Computed values

According to DFT (PBEsol), Rh adatom on Rh(111), ε_biax = −1.5% has a nearest Rh neighbor distance in the transition-state geometry of the most favorable hop of 2.39 Å, a transition-state height above the clean surface's topmost atom, for the lowest-barrier hop of 1.94 Å, a Bader charge at the saddle point of the lowest-barrier hop of 0.03 e and a Hirshfeld spin moment (absolute value) of the diffusing adatom at the top of the lowest hopping barrier of 0.00 Bohr magnetons.